At the r2SCAN level, tetragonal PdAuZnAl (P4mm) shows a resistivity × MFP, worst axis of 8.98 ×10⁻¹⁶ Ω m².

According to r2SCAN, MgPd2Au2 (C2/m) has a C_abs/V of a small sphere in water (400–700 nm) of 22 μm²/μm³ and a C_abs/V of a small sphere in water (700–1350 nm) of 5.6 μm²/μm³.

According to r2SCAN, tetragonal La2Au4Zn3Ge (P-4m2) has an incompressibility of 97 GPa.

According to r2SCAN, tetragonal ZrPdIn5 (P4/mmm) has an elastic modulus c11 of 123 GPa, an elastic modulus c12 of 51.0 GPa, an elastic modulus c13 of 69.9 GPa, an elastic modulus c33 of 129 GPa, an elastic modulus c44 of 23.3 GPa and an elastic modulus c66 of 22.9 GPa.

At the r2SCAN level, tetragonal CuGeP2 (I-42d) shows a shortest Cu–P distance of 2.25 Å and a shortest Ge–P distance of 2.34 Å.

At the r2SCAN level, orthorhombic ZrIrSi2 (Cmcm) shows a Bader partial charge averaged over Zr sites of 1.64 e, a Bader partial charge averaged over Ir sites of -2.60 e and a Bader partial charge averaged over Si sites of 0.48 e.

At the r2SCAN+U+rVV10 level, monoclinic C6H13Cl2Fe2NO11 (Cc) shows a magnetization M of 0.00 μ_B/atom.

According to r2SCAN+rVV10, orthorhombic BaCuSnSb (Cmcm) has an optical reflectivity R at 450 nm of 49 %, an optical reflectivity R at 550 nm of 48 %, an optical reflectivity R at 633 nm of 53 % and an optical reflectivity R at 650 nm of 54 %.

According to r2SCAN+rVV10, monoclinic C6H24B2CrN2 (C2/c) has an E above hull of 243 meV/atom, an E_coh of 3.80 eV/atom and a ρ of 1.19 g/cm3.

According to r2SCAN, orthorhombic Ba3Pd3In8 (Immm) has a free-carrier plasma frequency of 2.74 eV, an RMS Fermi velocity of 5.26 ×10⁵ m/s, a ρλ of 36.7 ×10⁻¹⁶ Ω m², a minimum unscreened plasma frequency of 2.44 eV, a largest principal plasma frequency of 3.15 eV and a best-axis ρλ of 24.4 ×10⁻¹⁶ Ω m².

At the r2SCAN level, orthorhombic Gd2SnS5 (Pbam) shows a largest local spin moment inside an integration sphere of 6.98 Bohr magnetons and an energy of the most stable non-altermagnetic spin configuration with respect to the most stable altermagnetic one of -3.8 meV per magnetic atom.

According to r2SCAN, rhombohedral K2GeTe3O12 (R-3m) has a conduction-band effective mass of 0.31 m_e.